Calculated properties

Task: estimate the BEEF-vdW result for the point defect Ca_Ba in scheelite-type BaWO4 (substitution level 1/8).
Answer: calculated largest gap near EF 4.731 eV and calculated E_LUMO − E_HOMO 4.731 eV

Q: What does PET-OMAD-S (machine-learned potential) give for the point defect Lu_Sc in rock-salt ScSe (substitution level 1/16)?
A: The energy of substitution is 0.60 eV.

Task: estimate the HSE06 result for the (100) surface of Ta2NbWRu2 (space group Cmmm) (8.9 Å film).
Answer: calculated VBM–CBM gap 0.00 eV

Task: estimate the PBEsol result for the (100) facet of Sr3Ga4 (space group Immm, no. 71) (6.4 Å thick).
Answer: surface formation energy 0.82 J/m2

Task: estimate the PBEsol result for the (110) facet of Hf3GaN (space group Cmcm, no. 63) (9.5 Å thick).
Answer: surface formation energy 2.45 J/m2

Q: What does SevenNet-l3i5 (machine-learned potential) give for a neutral F interstitial in alpha-B2O3 (space group P3121) (45-atom cell, B-rich)?
A: The ΔEf is 0.09 eV.

Q: What does PBEsol give for the point defect Al_Ni in MnNiSn (space group F-43m, no. 216) (substitution level 1/8)?
A: The unit-cell parameter a is 5.847 Å, the average of the 8 shortest interatomic distances from the doping site is 2.666 Å and the volume change per atom is 3.338 %.

Q: What does r²SCAN give for ZnInNO (space group Pca21)?
A: The V/N is 13.7 Å^3/atom.

Task: estimate the TASK result for the (11-20) surface of CaScCu2Ga2 (space group P-3m1) (6.4 Å film).
Answer: E_vac − EF 3.61 eV

Task: estimate the WC result for the point defect Si_Ga (4-fold site) in Ga4AlN3P2 (space group C2, no. 5) (substitution level 1/12).
Answer: calculated largest gap near EF 1.483 eV and calculated E_LUMO − E_HOMO 0.000 eV

Q: What does SevenNet-l3i5+D3(BJ) (machine-learned potential) give for the (100) facet of ordered Cd0.2Hg0.8Te (space group Imm2, no. 44) (9.2 Å thick)?
A: The surface formation energy is 0.26 J/m2.

Q: What does r²SCAN give for the point defect In_Sn (site 1 of 3) in Sr2Cu3ZnSn4 (space group C222, no. 21) (substitution level 1/12)?
A: The unit-cell parameter a is 6.352 Å, the lattice constant b is 6.331 Å, the unit cell dimension c is 11.17 Å, the average of the 4 shortest interatomic distances from the doping site is 2.719 Å and the volume change per atom is 0.020 %.

Task: estimate the OFR2 result for the point defect V_Sc (q = 0) (next to 3 S) in Sc8PTe3S3 (space group R-3m, no. 166) (30 atoms per supercell, pure elements as reference) (remark: doubtful: it includes the strain energy of another functional's geometry).
Answer: ΔEf 1.17 eV

Q: What does HSE06 give for a (101) film of Ta4GeSi (about 8 Å thick, with Pb for the outermost Ge)?
A: The calculated VBM–CBM gap is 0.00 eV.

Task: estimate the PBEsol result for the (100) facet of In4AlP4As (space group I-4m2, no. 119) (6.2 Å thick).
Answer: E_vac − E_VBM 5.08 eV

Q: What does r²SCAN give for Pd6Ge2Sb (space group P-62m, no. 189)?
A: The V/N is 15.9 Å^3/atom.